{"compound": "Rb2CaMnI6", "space_group": "R-3", "method": "HSE06", "theoretical least direct gap [eV]": 4.21, "theoretical band gap with spin-orbit coupling [eV]": 4.01}
{"compound": "ScGaBr4", "space_group": "C2/m", "method": "HSE06", "theoretical least direct gap [eV]": 2.00, "theoretical band gap with spin-orbit coupling [eV]": 1.98}
{"compound": "lanthanum neptunium plutonium nitride La2NpPuN6", "space_group": "P2_1/c", "method": "HSE06", "theoretical least direct gap [eV]": 2.01}
{"compound": "calcium silver fluoride CaAgF3", "space_group": "Cmmm", "method": "HSE06", "theoretical least direct gap [eV]": 3.79, "theoretical band gap with spin-orbit coupling [eV]": 3.56}